Computed values

palladium zinc phosphide Pd8ZnP2 (C2/m, No. 12) / r²SCAN / field gradient Vzz (Zn) 1.62 ×10²¹ V/m² / field gradient's asymmetry (Zn) 0.85 / quadrupole coupling size (Zn) 4.77 MHz / highest NQR line (Zn) 1.29 MHz / field gradient Vzz (P) -1.55 ×10²¹ V/m² / field gradient's asymmetry (P) 0.87
Zn2OSe (I-42d, No. 122) / r²SCAN / field gradient Vzz (Zn) -3.87 ×10²¹ V/m² / field gradient's asymmetry (Zn) 0.38 / quadrupole coupling size (Zn) 11.4 MHz / highest NQR line (Zn) 3.34 MHz / field gradient Vzz (O) 2.66 ×10²¹ V/m² / field gradient's asymmetry (O) 0.00
iron cobalt rhodium nitride FeCo2RhN (P4/mmm, No. 123) / r²SCAN / field gradient Vzz (Rh) 0.10 ×10²¹ V/m² / field gradient's asymmetry (Rh) 0.00 / field gradient Vzz (N) 0.53 ×10²¹ V/m² / field gradient's asymmetry (N) 0.00 / quadrupole coupling size (N) 0.262 MHz / highest NQR line (N) 0.196 MHz
Ti-Nb-Mo-Rh compound TiNbMoRh (P4mm, No. 99) / r²SCAN / field gradient Vzz (Rh) -8.35 ×10²¹ V/m² / field gradient's asymmetry (Rh) 0.00
RbAg3Cd(CN)6 (P312) / r²SCAN / field gradient Vzz (Cd) -1.81 ×10²¹ V/m² / field gradient's asymmetry (Cd) 0.00 / field gradient Vzz (C) -6.18 ×10²¹ V/m² / field gradient's asymmetry (C) 0.04 / field gradient Vzz (N) -6.84 ×10²¹ V/m² / field gradient's asymmetry (N) 0.03
W2MnB2 (Immm) / r²SCAN / field gradient Vzz (B) -0.39 ×10²¹ V/m² / field gradient's asymmetry (B) 0.28 / quadrupole coupling size (B) 0.382 MHz / highest NQR line (B) 0.193 MHz
BaPtCu (P-6m2) / r²SCAN / field gradient Vzz (Ba) -11.5 ×10²¹ V/m² / field gradient's asymmetry (Ba) 0.00 / quadrupole coupling size (Ba) 65.7 MHz / highest NQR line (Ba) 32.8 MHz / field gradient Vzz (Cu) 6.35 ×10²¹ V/m² / field gradient's asymmetry (Cu) 0.00
tantalum vanadium gallium carbide TaV3Ga2C2 (P3m1, No. 156) / r²SCAN / field gradient Vzz (Ta) 15.1 ×10²¹ V/m² / field gradient's asymmetry (Ta) 0.00 / quadrupole coupling size (Ta) 1159 MHz / highest NQR line (Ta) 248 MHz
lanthanum silver oxide LaAg2O4 (C2/c, No. 15) / r²SCAN / field gradient Vzz (La) 2.15 ×10²¹ V/m² / field gradient's asymmetry (La) 0.66 / quadrupole coupling size (La) 10.7 MHz / highest NQR line (La) 2.19 MHz
ZrH2S (R3m) / r²SCAN / field gradient Vzz (Zr) 1.09 ×10²¹ V/m² / field gradient's asymmetry (Zr) 0.00 / quadrupole coupling size (Zr) 4.62 MHz / highest NQR line (Zr) 1.39 MHz / field gradient Vzz (S) 2.51 ×10²¹ V/m² / field gradient's asymmetry (S) 0.00
CsC3N3Se3 (C2/c, No. 15) / r2SCAN+rVV10 / field gradient Vzz (Cs) -7.45 ×10²¹ V/m² / field gradient's asymmetry (Cs) 0.62 / quadrupole coupling size (Cs) 0.618 MHz / highest NQR line (Cs) 0.127 MHz
RbCdCO3F (P-6m2, No. 187) / r²SCAN / field gradient Vzz (C) 3.11 ×10²¹ V/m² / field gradient's asymmetry (C) 0.00 / field gradient Vzz (O) 10.6 ×10²¹ V/m² / field gradient's asymmetry (O) 0.52 / quadrupole coupling size (O) 6.55 MHz / highest NQR line (O) 1.88 MHz
Hf-Ta-Rh compound Hf2TaRh (P4/mmm, No. 123) / r²SCAN / field gradient Vzz (Hf) 1.70 ×10²¹ V/m² / field gradient's asymmetry (Hf) 0.00 / quadrupole coupling size (Hf) 139 MHz / highest NQR line (Hf) 29.7 MHz / field gradient Vzz (Ta) 26.7 ×10²¹ V/m² / field gradient's asymmetry (Ta) 0.00
Sc6AgGa5 (Cmmm) / r²SCAN / field gradient Vzz (Ag) 0.49 ×10²¹ V/m² / field gradient's asymmetry (Ag) 0.35
barium palladium aluminum silicide BaPdAlSi2 (I-4m2, No. 119) / r²SCAN / field gradient Vzz (Si) 2.80 ×10²¹ V/m² / field gradient's asymmetry (Si) 0.01
calcium niobium vanadium oxide CaNbVO6 (P-31c, No. 163) / r²SCAN / field gradient Vzz (O) 1.82 ×10²¹ V/m² / field gradient's asymmetry (O) 0.84 / quadrupole coupling size (O) 1.13 MHz / highest NQR line (O) 0.306 MHz
HfPd12Al3 (P4/mmm) / r²SCAN / field gradient Vzz (Hf) -0.47 ×10²¹ V/m² / field gradient's asymmetry (Hf) 0.00 / quadrupole coupling size (Hf) 38.5 MHz / highest NQR line (Hf) 8.24 MHz
KBe3VF9 (P-6c2) / r2SCAN+U / field gradient Vzz (K) 2.03 ×10²¹ V/m² / field gradient's asymmetry (K) 0.00 / quadrupole coupling size (K) 2.95 MHz / highest NQR line (K) 1.48 MHz / field gradient Vzz (Be) 0.21 ×10²¹ V/m² / field gradient's asymmetry (Be) 0.76
La-Y-Rh compound LaYRh2 (Amm2, No. 38) / r²SCAN / field gradient Vzz (La) 3.02 ×10²¹ V/m² / field gradient's asymmetry (La) 0.40 / quadrupole coupling size (La) 15.1 MHz / highest NQR line (La) 3.18 MHz / field gradient Vzz (Y) -3.23 ×10²¹ V/m² / field gradient's asymmetry (Y) 0.12
AuBe5-type Ni5Zr (F-43m, No. 216) / r²SCAN / field gradient Vzz (Zr) 0.00 ×10²¹ V/m²
calcium nickel oxide Ca4NiO6 (R-3c, No. 167) / r2SCAN+U / field gradient Vzz (Ni) 0.21 ×10²¹ V/m² / field gradient's asymmetry (Ni) 0.00 / quadrupole coupling size (Ni) 0.822 MHz / highest NQR line (Ni) 0.411 MHz / field gradient Vzz (O) 12.1 ×10²¹ V/m² / field gradient's asymmetry (O) 0.15
Y2Cu2Zn (Immm) / r²SCAN / field gradient Vzz (Y) -2.63 ×10²¹ V/m² / field gradient's asymmetry (Y) 0.09 / field gradient Vzz (Cu) 5.31 ×10²¹ V/m² / field gradient's asymmetry (Cu) 0.09 / quadrupole coupling size (Cu) 28.3 MHz / highest NQR line (Cu) 14.2 MHz
cubic K2Ca2S3O12 / r²SCAN / field gradient Vzz (S) 0.30 ×10²¹ V/m² / field gradient's asymmetry (S) 0.45 / quadrupole coupling size (S) 0.495 MHz / highest NQR line (S) 0.256 MHz
Ca-Pt-Cu compound Ca2Pt2Cu (C2/c, No. 15) / r²SCAN / field gradient Vzz (Ca) 2.98 ×10²¹ V/m² / field gradient's asymmetry (Ca) 0.59 / quadrupole coupling size (Ca) 2.94 MHz / highest NQR line (Ca) 0.608 MHz / field gradient Vzz (Cu) -4.34 ×10²¹ V/m² / field gradient's asymmetry (Cu) 0.50